When orthorhombic Sr<sub>2</sub>HfS<sub>4</sub> (space group Pbam, orthorhombic) is calculated with HSEsol, the total magnetic moment per atom is 0.00 Bohr magnetons per atom. When orthorhombic ZrSe<sub>5</sub> (space group Cmcm, orthorhombic) is calculated with r2SCAN+D4, the bulk modulus is 28 GPa. We ran RPBE on epsilon-tantalum mononitride(10-11) (space group P-62m, hexagonal) and found that its RPBE-calculated hydrogen adsorption energy ΔE_H* is -0.80 eV, its RPBE-calculated nitrogen adsorption energy ΔE_N* is -1.18 eV and its RPBE adsorption energy of H relative to that of N is 0.38 eV. When cubic Ru<sub>16</sub>AuSi<sub>15</sub> (space group Fm-3m, cubic) is calculated with DFT-r2SCAN, the atomic volume is 12.6 A^3/atom. When the (12-1) surface of Sr8Hf7ZrN16 (space group C2/m) is calculated with DFT-r2SCAN, the ionization potential is 2.92 eV. We ran the study of doping limits (r2SCAN, against HSE06's band edges) on scheelite-type calcium molybdate (space group I4<sub>1</sub>/a, tetragonal) and found that its p-type dopability limit above the valence band edge is 1.24 eV and its depth of the n-type pinning level below the bottom of the conduction band is -0.37 eV. When tetragonal Ag<sub>2</sub>BeSiO<sub>4</sub>(100) (space group I-4, tetragonal) is calculated with DFT-r2SCAN, the surface energy is 0.89 J m⁻². We ran DFT-HSE06 on cubic CaCd<sub>3</sub>Se<sub>4</sub> (space group P-43m, cubic) and found that its calculated smallest valence-to-conduction band separation at the same k-point is 2.13 eV and its calculated E<sub>gap</sub> with SO coupling is 2.00 eV. We ran DFT-r2SCAN on L12 LuAl<sub>3</sub>(100) and found that its surface energy is 1.41 J m⁻². We ran an optimally tuned hybrid (PBE-based) on Zn3P2S8 (space group C2) and found that its optimally tuned short-range exact-exchange fraction is 32.1 % and its WF spread Ω for the orbital used to tune the hybrid is 1.90 Å². We ran r2SCAN+rVV10 on the (010) surface of CsBa3Ga5Se10Cl2 (space group P1) and found that its surface energy is 0.46 J m⁻². When monoclinic Mg<sub>8</sub>Hg<sub>8</sub>Cd<sub>16</sub>Se<sub>31</sub>S (space group Cm, monoclinic) is calculated with HSEsol, the calculated E<sub>gap</sub> is 1.53 eV. We ran derived from HSE06, and from the study of doping limits (r2SCAN+rVV10, against HSE06's band edges) on orthorhombic Hg<sub>2</sub>CdSeS<sub>2</sub> (space group Cmc2<sub>1</sub>, orthorhombic) and found that its width of the Fermi-level window between the doping limits is 1.39 eV. We ran r2SCAN+rVV10 on tetragonal Li<sub>2</sub>CaTiO<sub>4</sub> (space group I-42m, tetragonal) and found that its atomic volume is 10.9 A^3/atom. We ran PBEsol, at the ground state's structure on weberite-type La<sub>3</sub>TaO<sub>7</sub> and found that its predicted Ce³⁺ 5d level position below the host CBM is -0.01 eV. We ran DFT-HSE06 on triclinic Ba<sub>15</sub>MoP<sub>48</sub> (space group P1, triclinic) and found that its calculated E<sub>gap</sub> is 1.17 eV.